Simulation summary

Q: What does r2SCAN on r2SCAN+rVV10 geometries give for a C atom (bonded to 3 H and Si; one of 3 alike) of intact adsorbed SiMe3Cl on bare InP (110) substrate (areal coverage of 0.68 per square nanometer)?
A: The Bader charge on C in the ground state is -0.68 e, the atoms-in-molecules (AIM) charge on C with the core vacancy present and its charge counted is -1.40 e, the number of electrons gained by the adsorbate on core-hole formation from Bader analysis, which overestimates the charge transfer is 0.09 and the peak-to-peak variation of the initial-state carbon 1s shift among like atoms is 0.11 eV.

Task: estimate the r2SCAN on r2SCAN+rVV10 geometries result for a C atom (bonded to 3 H and C; 5.1 Å above the adsorbate-free surface's top heavy atom; one of 3 alike) of intact adsorbed Mo(NtBu)2(NMe2)2 on 0.25 ML O(hcp)/Ru(0001)-(2×2) (areal coverage of 0.57 per square nanometer) (remark: the hole is probably overscreened in this small cell; a charge-transfer final state, so the main line may lie higher).
Answer: atoms-in-molecules (AIM) charge on C with the core vacancy present and its charge counted -1.09 e and number of electrons gained by the adsorbate on core-hole formation from Bader analysis, which overestimates the charge transfer 0.65

Task: estimate the r2SCAN on r2SCAN+rVV10 geometries result for a C atom (in C12H29N3Ta; bonded to 2 H, N and C; one of 4 alike) of the adsorbed product of the step O-H* + Ta(NtBu)(NEt2)3 → O-Ta(NtBu)(NEt2)2* + HNEt2 on amorphous Ta2O5 bearing 4.7 OH groups per square nanometer (areal coverage of 0.79 per square nanometer) (remark: one small patch, and a learned potential made the glass; the surface is metastable, as it has a lower form; the product may have lower forms).
Answer: Bader charge on C in the ground state 0.50 e, atoms-in-molecules (AIM) charge on C with the core vacancy present and its charge counted -0.72 e, number of electrons gained by the adsorbate on core-hole formation from Bader analysis, which overestimates the charge transfer 0.10 and peak-to-peak variation of the initial-state carbon 1s shift among like atoms 0.30 eV

Q: What does DFT-r2SCAN give for a Ga-on-Al substitution neighboring a C-on-O substitution in alpha-Al2O3 (R-3c) (charge +2, atom: C with 2 O at 1.52 to 1.56 Å, 1 Ga at 1.98 Å and 2 Al at 2.05 to 2.13 Å, part of the defect)?
A: The ground-state Bader charge of C is -0.31 e.

Q: What does r2SCAN on r2SCAN+rVV10 geometries give for a C atom (in C6H17N2OZr; bonded to 3 H and C; one of 2 alike) of the adsorbed product of the step O-Zr(NEtMe)3* + H2O → O-Zr(NEtMe)2(OH)* + HNEtMe (earlier: Zr(NEtMe)4 binds at O-H and loses NEtMe as HNEtMe) on hydroxylated hexagonal La2O3(0001) (10.0 OH/nm²) (areal coverage of 0.83 per square nanometer) (remark: one of several forms of this termination; the surface is metastable, as it has a lower form; the product may have lower forms)?
A: The Bader charge on C in the ground state is -0.01 e.

Q: What does r2SCAN on r2SCAN+rVV10 geometries give for a C atom (bonded to 2 F and C, and to Si of the surface) of intact adsorbed hexafluorobutadiene on bare β-Si3N4(0001) (coverage 0.67 per nm²) (remark: the surface is metastable, as it has a lower form; at best metastable, as a reacted form is lower)?
A: The Bader charge on C in the ground state is 0.64 e, the atoms-in-molecules (AIM) charge on C with the core vacancy present and its charge counted is 0.12 e and the number of electrons gained by the adsorbate on core-hole formation from Bader analysis, which overestimates the charge transfer is 0.36.

Q: What does r2SCAN on r2SCAN+rVV10 geometries give for a C atom (in C4H10Al; bonded to 3 H and C; 2.5 Å above the adsorbate-free surface's top heavy atom) of reacted AlEt3 (split into C4H10Al (on Ga and O) and C2H5 (on Ga)) on bare (010)-oriented β-Ga2O3 surface (areal coverage of 0.73 per square nanometer) (remark: the surface is metastable, as it has a lower form; other products may be lower)?
A: The Bader charge on C in the ground state is 0.05 e, the atoms-in-molecules (AIM) charge on C with the core vacancy present and its charge counted is -1.08 e and the number of electrons gained by the adsorbate on core-hole formation from Bader analysis, which overestimates the charge transfer is 0.11.

Task: estimate the r2SCAN on r2SCAN+rVV10 geometries result for a C atom (bonded to H, C and N, and to Ta of the surface; one of 2 alike) of intact adsorbed pyrrole on distorted cubic TaN(100) without adsorbates (areal coverage of 0.65 per square nanometer) (remark: the thin slab distorts; the surface is metastable, as it has a lower form).
Answer: Bader charge on C in the ground state -0.04 e, atoms-in-molecules (AIM) charge on C with the core vacancy present and its charge counted -0.83 e, number of electrons gained by the adsorbate on core-hole formation from Bader analysis, which overestimates the charge transfer 0.60 and peak-to-peak variation of the initial-state carbon 1s shift among like atoms 0.06 eV

Task: estimate the r2SCAN on r2SCAN+rVV10 geometries result for a C atom (in a molecule with no bond to the surface; bonded to 3 H and C) of intact adsorbed BuPO3H2 on α-cristobalite SiO2(101) surface with 2.4 OSi(CH3)3 and 2.4 OH groups per nm² (areal coverage of 0.61 per square nanometer) (remark: one of several forms of this termination).
Answer: Bader charge on C in the ground state 0.07 e, atoms-in-molecules (AIM) charge on C with the core vacancy present and its charge counted -1.09 e and number of electrons gained by the adsorbate on core-hole formation from Bader analysis, which overestimates the charge transfer 0.05

Q: What does r2SCAN on r2SCAN+rVV10 geometries give for a C atom (bonded to 3 H and Si; one of 3 alike) of intact adsorbed SiMe3(OH) on O-covered Ir(111) (0.25 ML, fcc sites, 2×2) (areal coverage of 0.98 per square nanometer)?
A: The Bader charge on C in the ground state is -0.75 e, the atoms-in-molecules (AIM) charge on C with the core vacancy present and its charge counted is -1.44 e, the number of electrons gained by the adsorbate on core-hole formation from Bader analysis, which overestimates the charge transfer is 0.20 and the peak-to-peak variation of the initial-state carbon 1s shift among like atoms is 0.18 eV.

Q: What does r2SCAN on r2SCAN+rVV10 geometries give for a C atom (in C5H7O2; bonded to H and 2 C) of the adsorbed product of the step Cu(acac)2 → Cu(acac)* + acac* on bare Al(111) slab (areal coverage of 0.91 per square nanometer) (remark: the product may have lower forms)?
A: The Bader charge on C in the ground state is 0.08 e, the atoms-in-molecules (AIM) charge on C with the core vacancy present and its charge counted is -1.27 e and the number of electrons gained by the adsorbate on core-hole formation from Bader analysis, which overestimates the charge transfer is 0.89.

Q: What does r2SCAN on r2SCAN+rVV10 geometries give for a C atom (in C5H7CuO2; bonded to O and 2 C; one of 2 alike) of the adsorbed product of the step Si-H* + Cu(acac)2 → Si-Cu(acac)* + Hacac on Si(100)-(2×1) with two H atoms per dimer, one at each end (areal coverage of 0.85 per square nanometer) (remark: the product may have lower forms; less sure, as electrons probably drifted into a level that the hole pulls down)?
A: The atoms-in-molecules (AIM) charge on C with the core vacancy present and its charge counted is -0.38 e and the number of electrons gained by the adsorbate on core-hole formation from Bader analysis, which overestimates the charge transfer is 0.28.

Q: What does r2SCAN on r2SCAN+rVV10 geometries give for a C atom (in C4H10AlO; bonded to 3 H and Al) of the adsorbed product of the step O-H* + AlMe2(OiPr) → O-AlMe(OiPr)* + CH4 on hydroxylated anatase TiO2(001) slab with 4.7 terminally bound OH per nm² of surface (areal coverage of 0.78 per square nanometer) (remark: the real surface's full reconstruction is left out; the product may have lower forms)?
A: The Bader charge on C in the ground state is -0.67 e, the atoms-in-molecules (AIM) charge on C with the core vacancy present and its charge counted is -1.36 e and the number of electrons gained by the adsorbate on core-hole formation from Bader analysis, which overestimates the charge transfer is 0.11.

Task: estimate the r2SCAN on r2SCAN+rVV10 geometries result for a C atom (in C11H10Co2O5; bonded to O and Co, and to Pt of the surface; one of 3 alike) of the adsorbed product of the step CCTBA → CO* + C11H10Co2O5* (CCTBA dissociates at its Co-C bond) on bare Pt(111) slab (areal coverage of 0.94 per square nanometer) (remark: the program warned about the relaxation's electronic state; the product may have lower forms).
Answer: Bader charge on C in the ground state 0.93 e, atoms-in-molecules (AIM) charge on C with the core vacancy present and its charge counted 0.25 e, number of electrons gained by the adsorbate on core-hole formation from Bader analysis, which overestimates the charge transfer 1.07 and peak-to-peak variation of the initial-state carbon 1s shift among like atoms 0.18 eV

Task: estimate the DFT-r2SCAN result for a Ti-on-Si substitution neighboring a Ga-on-Si substitution in 4H-SiC (P63mc) (4H polytype, charge -1, on the Si site with 4 C at 1.89 to 1.90 Å and the Si site with 4 C at 1.88 to 1.89 Å, atom: C with 2 Si at 1.83 Å, 1 Ti at 1.97 Å and 1 Ga at 2.01 Å, 2.0 Å from the defect).
Answer: ground-state Bader charge of C -2.28 e and change in C Bader charge relative to the perfect crystal 0.49 e

Q: What does r2SCAN on r2SCAN+rVV10 geometries give for a C atom (in C8H13Pt; bonded to 3 H and Pt; C-Pt 2.05 Å) of the adsorbed product of the step Pt(MeCp)Me3 → Pt(MeCp)Me2* + Me* on bare Rh(111) slab (areal coverage of 1.01 per square nanometer) (remark: the product may have lower forms)?
A: The Bader charge on C in the ground state is -0.08 e.